{"formula": "HfSiO4", "sg": "I41/amd, #141", "case": "oxygen vacancy adjacent to hafnium-site yttrium", "xc": "PBE0", "pair binding energy for Y_Hf⁻ + V_O²⁺ ⇌ (Y_Hf-V_O)⁺ (positive = bound) [eV]": 0.98, "pair binding energy for Y_Hf⁻ + V_O⁰ ⇌ (Y_Hf-V_O)⁻ (positive = bound) [eV]": 0.34, "pair binding energy for Y_Hf⁻ + V_O⁻ ⇌ (Y_Hf-V_O)²⁻ (positive = bound) [eV]": -0.18, "pair binding energy for Y_Hf⁻ + V_O²⁻ ⇌ (Y_Hf-V_O)³⁻ (positive = bound) [eV]": -0.97}
{"formula": "(210) Hf4CN3 surface", "sg": "Pm-3m, #221", "case": "Hf2N2 termination above Hf2CN and, on the other side, Hf2CN termination above Hf2N2", "xc": "DFT (r2SCAN)", "average surface energy of the two slab faces [J m⁻²]": 2.53, "half the trace of the mean surface stress tensor (tensile positive) [N/m]": 2.3}
{"formula": "SrGaTaO5", "sg": "C2/c", "case": "Li on Sr's site", "xc": "r2SCAN with HSE06 band edges", "E(0/−) - E_VBM [eV]": 1.21, "E_CBM - E(0/−) [eV]": 4.01}
{"formula": "monoclinic Ga2O3", "case": "gallium-site magnesium adjacent to gallium-site germanium", "xc": "DFT (r2SCAN)", "minimum energy found with respect to the nearest pair for charge 0 and defect–defect distance 4.47 Å [eV]": 0.18}
{"formula": "BaSiP2O8", "sg": "C2/m, #12", "case": "silicon-site aluminum", "xc": "r2SCAN with HSE06 band edges", "remark": "further charges may be stable", "E(0/−) - E_VBM [eV]": 1.50, "E_CBM - E(0/−) [eV]": 5.89}
{"formula": "α-GaN", "case": "nitrogen vacancy adjacent to nitrogen-site arsenic", "xc": "DFT (r2SCAN)", "minimum energy found with respect to the nearest pair for charge +3 and defect–defect distance 4.5 Å [eV]": 0.53}
{"formula": "(10-10) EuCl3O12 surface", "sg": "P63/m, #176", "case": "half a layer of O termination above half a layer of O and Cl", "xc": "DFT (r2SCAN)", "computed surface bandgap E_g [eV]": 0.16}
{"formula": "(011) CrN surface", "sg": "Immm, #71", "case": "half a layer of N termination above Cr", "xc": "DFT (r2SCAN)", "N surface-atom displacement along the outward normal, referenced to the slab center [Å]": -0.23}
{"formula": "SrCaC2O6", "sg": "Pmc21, #26", "case": "strontium vacancy", "xc": "r2SCAN with HSE06 band edges", "remark": "further charges may be stable", "number of singly occupied orbitals in the 0 charge state": 0.00, "number of singly occupied orbitals in the -1 charge state": 1, "number of singly occupied orbitals in the -2 charge state": 0.00}
{"formula": "(10-10) Nb5N6 surface", "sg": "P63/mcm, #193", "case": "half a layer of NbN2 termination above Nb2N2", "xc": "DFT (r2SCAN)", "E_vac − E_F [eV]": 4.0}
{"formula": "(131) Al2SrSiS6 surface", "sg": "C2/c, #15", "case": "S termination above Sr, from the bulk band edges", "xc": "r2SCAN+rVV10", "ionisation energy [eV]": 7.1}
{"formula": "(001) MnTbSi surface", "sg": "P4/nmm, #129", "case": "Tb termination above Si", "xc": "DFT (r2SCAN)", "E_surf [J m⁻²]": 1.0}